{"compound": "(311) twinning boundary in β-phase Sn", "method": "DFT-r2SCAN", "remark": "r2SCAN puts another bulk phase lower; may depend on the cell's size; the boundary is a wide layer", "smallest Sn-Sn interatomic spacing [Å]": 2.91}
{"compound": "bare, unpassivated (110) RuAl", "system": "Ti atom (in Cl3Ti; bonded to 3 Cl, and to Ru and 2 Al of the surface) of reacted TiCl4 (split into Cl3Ti (on Al and Ru) and Cl (on Al and Ru)), surface concentration Γ = 1.00 nm⁻²", "method": "RPBE ΔSCF on r²SCAN+rVV10 geometries", "remark": "its lab check passed, but had no case like this; its calibration, in a metal, may not carry over; other products may be lower; less sure for a transition metal in a compound", "titanium 2p3/2 electron binding energy below the Fermi level after calibration against a single experimental peak [eV]": 454.64}
{"compound": "Ge-Si bond breaking by OH⁻(aq) in SiGe modeled as a Ge(SiH3)2(OH)-SiH3 cluster", "system": "microsolvated by 3 additional H2O, c(etchant) = 1 mol/L, direct path without an adduct", "method": "LC-ωPBE-D3(BJ)/SMD//B3LYP-D4", "remark": "this method missed its lab check; no saddle was found, so a constrained structure stands in for it", "Gibbs free energy of the first transition state (Ge–O formation, Ge–Si cleavage and H transfer) relative to the separated reactants at 25 °C [kJ mol⁻¹]": 105.9}
{"compound": "SF6 precursor or reactant on a fluorinated monoclinic ZrO2(-111) surface with 18.0 fluorine atoms per nm²", "system": "molecular adsorbate, areal density 0.75 nm⁻²", "method": "r²SCAN+rVV10", "remark": "not checked against measurements; the surface is metastable, as it has a lower form", "adsorption energy (negative if bound) [eV]": -0.36}
{"compound": "the gas-phase dissociative ionization e⁻ + MoCl3Br2 → MoCl3Br⁺ + Br + 2 e⁻", "method": "CCSD(T)//ωB97X-D3(BJ)", "remark": "not checked against measurements; some of this molecule's thresholds have a large triples correction", "thermochemical onset at 0 K [eV]": 9.94}
{"compound": "fcc Cu(100) with 4.9 nm⁻² of N, randomly deposited and then annealed", "system": "averaged over 2 configurations, surface cell area 102 Å²", "method": "DFT-r2SCAN", "remark": "not checked against measurements; some of the deposited atoms didn't stay", "fraction of reflected electrons with conserved in-plane wavevector": 0.51, "interband share of electron reflection": 0.00}
{"compound": "Rh (elemental rhodium)", "space_group": "#225", "system": "Rh-site Ge at the (111) ISF", "method": "RPBE on r²SCAN geometries", "remark": "not checked against measurements", "segregation energy at the site closest to the fault plane (negative = bound) [eV]": -0.101}
{"compound": "water-solvated [Zn(NO3)2(H2O)4] complex", "system": "octahedral, singlet, ligand bound by 2 O; ligand, in any protonation state: nitrate", "method": "B3LYP-D4/C-PCM with no outer waters", "highest harmonic frequency [cm⁻¹]": 3824}